Task: estimate the HLE17 result for K₃Na₂AuO₂Te (P4̄m2) (biaxially strained by +1% in the (001) plane).
Answer: electron effective mass 0.66 m_e

Task: estimate the LDA result for ordered Zn₀.₅Cd₀.₅Te (P4̄m2) (+3% strain along the [110] axis, no transverse cell relaxation).
Answer: electron effective mass 0.05 m_e

Q: What does PBEsol+U give for AgScSe₂ (P3m1)?
A: The electron effective mass is 0.77 m_e.

Task: estimate the r2SCAN result for MgZnIn₄Se₈ (R3m).
Answer: electron effective mass 0.07 m_e